compound & system & theory & remark & result \\
\hline
methyl-functionalized amorphous SiO2 (model of SiOCH) with 2.8 Si-CH3/nm² and 1.4 OH/nm² & reaction O-H* + Ru(cymene)(chd) → O-Ru(chd)(cymene·H)* (Ru(cymene)(chd) = (1,3-cyclohexadiene)(p-cymene)ruthenium) at a full inhibitor layer of acetic acid (bound by AcOH + OH* → C2H3O2* + H2O; 0.7 per nm²), 1.45 nm² periodic slab, gas held at 10 Pa & transition-state theory on optB88-vdW//r²SCAN+rVV10 & not checked against measurements; an unconfirmed saddle; one patch of a glass that a learned potential made; the product can fall back, so it assumes a further step that takes 1 s; the slab may have a lower form; with estimated vibrations & log10(r_net / s⁻¹) per site at 150 °C, competing reactions neglected -20.4; log10(r_net / s⁻¹) per site at 250 °C, competing reactions neglected -19.6; log10(r_net / s⁻¹) per site at 350 °C, competing reactions neglected -19.1 \\
wurtzite CoO(0001) with 5.7 bridging OH per nm² (a model of cobalt's native oxide) & reaction MoCl5 → MoCl5* (between the inhibitors) at a full inhibitor layer of acetic acid (bound by AcOH + OH* → C2H3O2* + H2O; 5.7 per nm²), less one molecule per cell,, 1.40 nm² cell, gas at 10 Pa & transition-state theory on optB88-vdW//r²SCAN+rVV10 & not checked against measurements; from a constrained structure, not a true saddle; its electronic state is in doubt; the product can fall back, so it assumes a further step that takes 1 s; the top may be a constrained point on the way into the layer; this method nearly closes the oxide's gap; with estimated vibrations & log10(r_net / s⁻¹) per site at 250 °C, competing reactions neglected 4.1; log10(r_net / s⁻¹) per site at 400 °C, competing reactions neglected 1.7; log10(r_net / s⁻¹) per site at 550 °C, competing reactions neglected -1.0 \\
clean (110) facet of Mo & reaction [C6H5N]H* + ZnEt2 → [C6H5N]ZnEt* + C2H6 (ZnEt2 = diethylzinc) at a full inhibitor layer of aniline (bound by aniline → C6H6N* + ½ H2; 2.6 per nm²), 1.54 nm² periodic slab, gas held at 10 Pa & transition-state theory on rev-vdW-DF2//r²SCAN+rVV10 & not checked against measurements; its electronic state is in doubt; with estimated vibrations & log10(r_net / s⁻¹) per site at 150 °C, competing reactions neglected -10.7; log10(r_net / s⁻¹) per site at 250 °C, competing reactions neglected -8.6; log10(r_net / s⁻¹) per site at 350 °C, competing reactions neglected -7.2 \\
bare Ru(0001) & reaction Ta(NMe2)5 → C10H29N5Ta* + H* (by C-H scission; Ta(NMe2)5 = pentakis(dimethylamido)tantalum) at a full inhibitor layer of aniline (bound by aniline → C6H6N* + ½ H2; 1.9 per nm²), less one molecule per cell,, 1.57 nm² cell, gas at 10 Pa & transition-state theory on optB88-vdW//r²SCAN+rVV10 & not checked against measurements; assumes that the H is carried off; with estimated vibrations & log10(r_net / s⁻¹) per site at 150 °C, competing reactions neglected 4.1; log10(r_net / s⁻¹) per site at 250 °C, competing reactions neglected 2.9; log10(r_net / s⁻¹) per site at 350 °C, competing reactions neglected 1.5 \\
amorphous MoO3 surface bearing 4.1 OH groups per square nanometer, a model of the native oxide on Mo metal & reaction [C2H3O2]* + Ru(tmm)(CO)3 → [C2H3O2]Ru(tmm)(CO)2* + CO (Ru(tmm)(CO)3 = tricarbonyl(trimethylenemethane)ruthenium) at a full inhibitor layer of acetic acid (bound by AcOH + OH* → C2H3O2* + H2O; 4.1 per nm²), less one molecule per cell,, 1.46 nm² periodic slab, gas held at 10 Pa & transition-state theory on HSE06-D3(BJ)//r²SCAN+rVV10 & not checked against measurements; a structure isn't fully relaxed; an unconfirmed saddle; one patch of a glass that a learned potential made; the reference layer relaxed to a lower form; with estimated vibrations & log10(r_net / s⁻¹) per site at 150 °C, competing reactions neglected -16.3; log10(r_net / s⁻¹) per site at 250 °C, competing reactions neglected -13.3; log10(r_net / s⁻¹) per site at 350 °C, competing reactions neglected -11.2 \\
clean (111) facet of Cu & reaction [C6H6N]* + HfCp(NMe2)3 → NMe2* + [C6H6N]Hf(C5H5)(NMe2)2 (HfCp(NMe2)3 = (cyclopentadienyl)tris(dimethylamido)hafnium) at a full inhibitor layer of aniline (bound by aniline → C6H6N* + ½ H2; 5.4 per nm²), 1.48 nm² periodic slab, gas held at 10 Pa & transition-state theory on optB88-vdW//r²SCAN+rVV10 & not checked against measurements; a surface atom is drawn up, over an unknown barrier; an inhibitor lifts off the surface, over an unknown barrier; from a constrained structure, not a true saddle; the final products' energy is unknown; with estimated vibrations & log10(r_net / s⁻¹) per site at 150 °C, competing reactions neglected -23.4; log10(r_net / s⁻¹) per site at 250 °C, competing reactions neglected -19.4; log10(r_net / s⁻¹) per site at 350 °C, competing reactions neglected -16.7 \\
a-Si2N2O (NH2: 1.7 nm⁻², OH: 3.4 nm⁻², NH: 3.4 nm⁻²) & reaction O-H* + Si3H8 → O-SiH(SiH3)2* + H2, 1.18 nm² periodic slab, gas held at 10 Pa & transition-state theory on optB88-vdW//r²SCAN+rVV10 & r2SCAN+rVV10 missed its lab check on sticking probabilities; its edge-sharing tetrahedra may be unusually reactive; one patch of a glass that a learned potential made; the slab has a lower form & log10(r_net / s⁻¹) per site at 150 °C, competing reactions neglected -9.1; log10(r_net / s⁻¹) per site at 250 °C, competing reactions neglected -7.5; log10(r_net / s⁻¹) per site at 350 °C, competing reactions neglected -6.4; log10(r_net / s⁻¹) per site at 450 °C, competing reactions neglected -5.6 \\
clean (110) facet of W & reaction [C2H5S]* + MoCl5 → Cl* + [C2H5S]MoCl4 at a full inhibitor layer of ethanethiol (bound by EtSH → C2H5S* + ½ H2; 6.1 per nm²), 1.48 nm² periodic slab, gas held at 10 Pa & transition-state theory on rev-vdW-DF2//r²SCAN+rVV10 & not checked against measurements; each molecule is taken to wait as the bound ion; the adsorbed precursor is ionized, so this holds only at about one per cell; with estimated vibrations & log10(r_net / s⁻¹) per site at 250 °C, competing reactions neglected -10.5; log10(r_net / s⁻¹) per site at 400 °C, competing reactions neglected -8.5; log10(r_net / s⁻¹) per site at 550 °C, competing reactions neglected -7.2 \\